Simulation summary

* Ta at the (221)[1-10] Σ9 STGB of fcc Cu, replacing Cu, 2.61 solute atoms per nm²: r2SCAN meta-GGA closest Ta-Cu approach 2.46 Å, net atomic charge of the Ta solute from Bader analysis 1.23 e, normal expansion relative to the clean grain boundary 0.11 Å
* bcc Ta(110)/fcc Cu(111) interface, most stable of 3 small trial structures, stack order bottom-up, domain matching of 10:14 surface cells, strains within 1.6%, 9° in-plane rotation between close-packed directions, random site exchange of ~50% of atoms between the two interfacial planes: r2SCAN meta-GGA (remark: the mixing is imposed, and needn't be stable) shortest Ta–Cu bond length at the Ta(bottom)/Cu(top) interface 2.43 Å